DFT results

| formula | symmetry | case | method | remark | result |
|---|---|---|---|---|---|
| brannerite-type V₂ZnO₆ | - | - | GGA-PBEsol | - | hole mass (harmonic mean over directions) 1.208 m_e |
| CeOSe | F-43m | - | GGA-PBEsol | - | hole mass (harmonic mean over directions) 1.193 m_e |
| ordered Bi₂S₁.₅Te₁.₅ | - | isolated sheet, uniaxial strain of +3% in the sheet plane, transverse to the shortest primitive vector | LDA | - | hole mass (harmonic mean over directions) 0.635 m_e |
| tetragonal InScYN₃ | I4mm | - | GGA-PBE | - | hole mass (harmonic mean over directions) 0.374 m_e; shear modulus (Hill average) 100.8 GPa; Young's modulus (Hill average) 250.5 GPa; elastic constant C11 322.8 GPa; elastic constant C12 61.32 GPa |
| monoclinic Al₂Y₅LaO₁₂ | Cm | - | r²SCAN | doubtful | hole mass (harmonic mean over directions) 1.978 m_e |
| Ag2TeO3 | C2/m | -1% uniaxial strain along [100] | GGA-PBEsol | doubtful | hole mass (harmonic mean over directions) 1.103 m_e |
| cubic SnTi₂BaO₆ | Fm3̄m | - | LDA | - | hole mass (harmonic mean over directions) 0.800 m_e |
| trigonal ordered Mg₀.₃₇₅Zn₀.₆₂₅S₀.₈₇₅Se₀.₁₂₅ | P3m1 | - | PW91 | - | hole mass (harmonic mean over directions) 0.455 m_e |
| tetragonal ordered Na₃OBr₀.₅I₀.₅ | P4/mmm | - | GGA-PBE | - | hole mass (harmonic mean over directions) 1.378 m_e |
| orthorhombic ordered Ge₀.₂₅Si₀.₇₅ | Pmn2₁ | - | GGA-PBEsol | - | hole mass (harmonic mean over directions) 0.186 m_e |
| orthorhombic TaSn₂ScO₆ | Pmm2 | lattice parameters set to ScPb₂TaO₆ values | GGA-PBE | - | hole mass (harmonic mean over directions) 0.533 m_e |
| rhombohedral ordered In₀.₅GaAl₀.₅O₃ | R3 | uniaxial strain ∥ [0001]: -3% | GGA-PBEsol | doubtful | hole mass (harmonic mean over directions) 1.724 m_e |
| calcite-type GaBO₃ | - | (0001)-plane biaxial strain: +1.5% | GGA-PBE | doubtful | hole mass (harmonic mean over directions) 1.436 m_e |
| KLaZr2O6 | Pmm2 | - | GGA-PBE | doubtful | hole mass (harmonic mean over directions) 2.131 m_e |
| tetragonal TiCs₃F₇ | P4/mbm | (001)-plane biaxial strain: -2.4% | GGA-PBE | doubtful | hole mass (harmonic mean over directions) 3.026 m_e |
| orthorhombic ordered Hf₀.₇₅Zr₀.₂₅O₂ | Amm2 | uniaxial strain ∥ [100]: -0.8% | GGA-PBE | doubtful | hole mass (harmonic mean over directions) 1.191 m_e |